[DFT (PBEsol)] NbAl12 (Im-3), Zn substituting for Al, 1 in 24: lattice parameter along the a axis = 7.609 Å, average distance from the impurity site to the 11 nearest atoms = 2.838 Å, per-atom volume change ΔV/V_0 = -0.336 %